Calculations on the rubidium mercury scandium telluride RbHg<sub>2</sub>ScTe<sub>4</sub> (I222, orthorhombic) with DFT-HSE06 yield an E<sub>f</sub> of -0.8 eV per atom.

With OFR2, we obtain for the Pd-Fe-Pt compound PdFe<sub>8</sub>Pt<sub>3</sub> (P2/m, monoclinic) a density of states within about 0.4 eV of the Fermi energy of 0.867 states/eV per atom, a near-E<sub>F</sub> spin polarization of -49.67 % and a largest local magnetic moment (spin contribution) of 2.874 μ_B.

With AM05, we obtain for Bi6In2N (Fm-3m) (remark: doubtful: it includes the strain energy of another functional's geometry) an E<sub>f</sub> of 0.3 eV per atom.

With SevenNet-l3i5 (machine-learned potential), we obtain for HfCr2N (Cmmm) a frequency of the lowest Γ-point optical mode (negative values denote imaginary frequencies) of 60.50 cm^-1.

With HSE12s, we obtain for the aluminum tantalum carbide Al<sub>2</sub>TaC<sub>2</sub> (Imm2, orthorhombic) a density of states within about 0.4 eV of the Fermi energy of 0.313 states/eV per atom.

With WC, we obtain for Ge2 Hg2 Si1 (Cm, monoclinic) (remark: doubtful: it includes the strain energy of another functional's geometry) an E<sub>f</sub> of 0.1 eV per atom.

With MACE-MPA-0 (machine-learned potential), we obtain for CdSiN2 (R-3m) (remark: doubtful: the cell is unstable against strain in DFT) a stiffness matrix element C11 of 98.25 GPa, a stiffness matrix element C12 of 51.56 GPa, a stiffness matrix element C13 of 63.78 GPa, a stiffness matrix element C33 of 238.6 GPa and a stiffness matrix element C44 of -1.14 GPa.

Calculations on C<sub>38</sub>H<sub>40</sub>Cl<sub>6</sub>N<sub>6</sub>O<sub>2</sub>S<sub>2</sub> (P-1, triclinic) (at 1 GPa) with DD-r2SCANH yield a calculated min. direct gap of 1.157 eV.

With DFT (LDA), we obtain for Pd2GeSi (P21) a calculated VBM–CBM gap of 0.0 eV.

Calculations on C20H14N2O8 (P-1) (at 8 GPa) with rVV10 (remark: doubtful: the cell isn't fully relaxed) yield a calculated min. direct gap of 1.404 eV.

Calculations on C6Br6 (P21/c) (-1.5% biaxial strain in the (100) plane) with HSE06+D3 yield a mean atomic volume of 23 Å³/atom.

With DFT-HSE06, we obtain for Mg2NiAl (P63/mmc) (-0.75% uniaxial strain along [1-100]) a density of states within about 0.2 eV of the Fermi energy of 0.256 states/eV per atom, an E(ε) − E(0) of 0.174 meV/atom and a uniaxial stress (tension positive) of -0.615 GPa.

With DFT-r2SCAN, we obtain for the Pt-Pd-Mn compound Pt<sub>2</sub>PdMn<sub>3</sub> (P3m1, trigonal) (remark: not the ground state) a calculated VBM–CBM gap of 0.0 eV.

Calculations on Ga2SeS (P21/m) with PET-OMAD-S+D3(BJ) (machine-learned potential) yield a mean atomic volume of 22 Å³/atom.

Calculations on the tantalum cobalt silicide Ta<sub>5</sub>CoSi<sub>2</sub> (P-4m2, tetragonal) (in the V<sub>5</sub>CoSi<sub>2</sub> lattice) with DFT-r2SCAN yield a stiffness matrix element C33 of 912.3 GPa, a stiffness matrix element C44 of 140.7 GPa, a Poisson's ratio (Voigt–Reuss–Hill average) of 0.329, a longitudinal wave velocity of the polycrystalline aggregate of 6.707 km s⁻¹, a v<sub>t</sub> (polycrystal) of 3.385 km s⁻¹ and a Debye characteristic temperature from elastic data of 489.9 K.

Calculations on Ni2Ge (P63/mmc) (-1.6% uniaxial strain along [11-20]) with DFT-r2SCAN yield a mean atomic volume of 11 Å³/atom.

With BEEF-vdW, we obtain for MnOBr (Pmmn) a net spin moment of 1.3 μB/atom.

With PET-OMAD-S (machine-learned potential), we obtain for Al6 As3 Ga1 P4 (R3m, rhombohedral) (remark: without LO-TO splitting) a highest optical phonon frequency at Γ of 452 cm^-1.

Calculations on Cd1 Cu2 Si1 Te4 (Fmm2, orthorhombic) with DFT-HSE06 yield a mean atomic volume of 28 Å³/atom.

With DFT (LDA), we obtain for the hafnium vanadium sulfide Hf<sub>2</sub>VS<sub>6</sub> (R-3, rhombohedral) (at 3 GPa) a net spin moment of 0.1 μB/atom.

With DFT-r2SCAN, we obtain for the yttrium indium sulfide Y<sub>3</sub>InS<sub>6</sub> (Cmc2<sub>1</sub>, orthorhombic) (-0.75% strain applied along the [100] axis) (remark: doubtful) a hole conductivity effective mass (directional harmonic mean) of 0.665 m_0.

Calculations on the hafnium cobalt nickel silicide HfCo<sub>2</sub>NiSi<sub>5</sub> (P3m1, trigonal) (-0.8% strain applied along the [0001] axis) with SOGGA yield a density of states within about 0.2 eV of the Fermi energy of 0.397 states/eV per atom, an E(ε) − E(0) of 0.473 meV/atom and a uniaxial stress (tension positive) of -1.146 GPa.

Calculations on RbK4CuAs2 (R-3m) with optB86b-vdW (remark: doubtful: it includes the strain energy of another functional's geometry) yield an E<sub>f</sub> of -0.4 eV per atom.

Calculations on C23H11F5Se2S2 (P-1) with HSE06+D3(BJ) yield a calculated min. direct gap of 2.333 eV, a G<sub>H</sub> of 3.80 GPa, a Young's modulus (Voigt–Reuss–Hill average) of 10.03 GPa and a Poisson's ratio (Voigt–Reuss–Hill average) of 0.320.

Calculations on neptunium diarsenide (P4/nmm, tetragonal) with LDA+SOC yield a calculated VBM–CBM gap of 0.0 eV.

Calculations on the calcium silver sulfide CaAg<sub>2</sub>S<sub>2</sub> (P-3m1, trigonal) (at 10 GPa) with DFT-PBEsol yield a mean atomic volume of 18 Å³/atom.

Calculations on Li2InICl2 (I-42m) with DFT-PBEsol yield a stiffness matrix element C11 of 20.13 GPa, a stiffness matrix element C12 of 25.17 GPa, a stiffness matrix element C13 of 18.01 GPa, a stiffness matrix element C33 of 28.88 GPa and a stiffness matrix element C44 of -29.60 GPa.

Calculations on a 2D form of Ga1 In1 S1 Se1 (+1.5% in-plane biaxial strain) with DFT (LDA) yield a hole conductivity effective mass (directional harmonic mean) of 0.607 m_0.

With rSCAN, we obtain for the lead tin sulfide PbSnS<sub>2</sub> (Amm2, orthorhombic) (-1% equibiaxial strain in (001)) (remark: doubtful) a hole conductivity effective mass (directional harmonic mean) of 0.211 m_0.

Calculations on MgGa2GeN4 (Pmm2) with DFT-r2SCAN yield a bulk modulus K of 171 GPa.

Calculations on the Zr-Ni-Pd compound Zr<sub>2</sub>NiPd (Pmc2<sub>1</sub>, orthorhombic) with DFT (LDA) (remark: doubtful: it includes the strain energy of another functional's geometry) yield an E<sub>f</sub> of -0.5 eV per atom.

Calculations on Rb2Ge2PAs (P3m1) with SOGGA11 yield a stiffness matrix element C33 of 56.47 GPa, a stiffness matrix element C44 of 14.83 GPa, a Poisson's ratio (Voigt–Reuss–Hill average) of 0.238, a longitudinal wave velocity of the polycrystalline aggregate of 3.735 km s⁻¹, a v<sub>t</sub> (polycrystal) of 2.191 km s⁻¹ and a Debye characteristic temperature from elastic data of 234.3 K.